Simulation summary

initially bare amorphous Al2O3, after adsorbing 5.4 HCl per nm², 1.11 nm² cell by HSE06//r²SCAN+rVV10 (remark: a rebuilt layer, which a real surface needn't reach; one patch of a glass that a learned potential made) -> E_LUMO − E_vac for the upper half of the slab -2.70 eV